- Si3Ge (P3m1): PBEsol mixing energy relative to Si and Ge in the P63/mmc structure 9.726 meV atom⁻¹
- WC-type molybdenum mononitride (P6̄m2, no. 187), (112̄0) face, film 10.0 angstroms in thickness: PBEsol electron work function 4.35 eV; vs observed: MoN (phase not stated): work function = 5.33 eV (capacitor top electrode material)
- WMoSeTe₃ (P3m1, no. 156), Br_Te defect (site 3 of 3), 1 out of 12: PET-OMat-S (machine-learned potential) (remark: doubtful: it includes the strain energy of another functional's geometry) substitution energy 0.58 eV
- Sn3PbSe2S2 (P4/mmm): PBEsol formation energy per atom -0.45 eV per atom
- IrPtGeSi (Pmc2₁, no. 26), (010) face, film 12.2 angstroms in thickness: LDA near-Fermi-level density of states (DOS, window half-width ≈ 0.2 eV) 0.214 states/eV per atom
- Ba2SrCo3O6 (C2): rigid-ion Morse (force field) volume per atom 16.6 Å³/atom
- theta-Al₂Cu (I4/mcm, no. 140), (100) face, film 6.1 angstroms in thickness: PBEsol+D3(BJ) (remark: doubtful: it includes the strain energy of another functional's geometry) surface energy γ 1.99 J m-2
- MgCd₃S₂Te₂ (R3m, no. 160): PBEsol elastic modulus C44 12.10 GPa, Hill-averaged Poisson ratio 0.363, polycrystalline longitudinal sound velocity 3.690 km s⁻¹, polycrystalline transverse sound velocity 1.712 km s⁻¹, θD from elastic constants 187.1 K